3C-SiC in F-43m, As on Si's site, charge +1 by r2SCAN meta-GGA -> distance from As to C (the 4 nearest C) 1.93 Å, stretching force constant between As and C (the 4 nearest C) 10.5 eV/Å²